compound & space group & case & functional & result & experiment \\
\hline
yttrium monochloride & R$\bar{3}$m, rhombohedral & atomically thin sheet, 2 layers thick & PBE+D3(BJ) & energy of cleavage 0.2 J/m^2 & - \\
ordered PtS$_{0.5}$Se$_{1.5}$ & Pm, monoclinic & atomically thin sheet, 1 layer thick & r²SCAN+D3(BJ) & avg. NN distance r$_{NN}$ 2.451 Å; separation of the outermost nuclei along the surface normal 2.723 Å; unit-cell edge length a 3.645 Å; b 6.313 Å & - \\
L12 Pd3Pt & Pm-3m & - & EAM (force field) & bulk modulus 240 GPa & - \\
wurtzite indium(III) phosphide(10$\bar{1}$0) & - & film thickness 10.9 Å & DFT (PBE) & conduction band minimum below the vacuum level 4.2 eV & InP (F-43m): electron affinity = 4.38 eV (p-type) \\